## Pd8In2Te in P4/mmm, no. 123
r²SCAN results
formation energy per atom: -0.5 eV per atom

## wurtzite aluminum phosphide in P6_3mc, no. 186
r²SCAN results
formation energy per atom: -0.7 eV per atom
lab value: AlP (F-43m): formation enthalpy = -166.5 kJ/mol, or -0.8628 eV/atom (single crystal, 298 K)

## Ag4HgI6 in Cc, no. 9
r²SCAN results
formation energy per atom: -0.3 eV per atom

## Zn2TeS in P-4m2
r²SCAN+rVV10 results
formation energy per atom: -0.7 eV per atom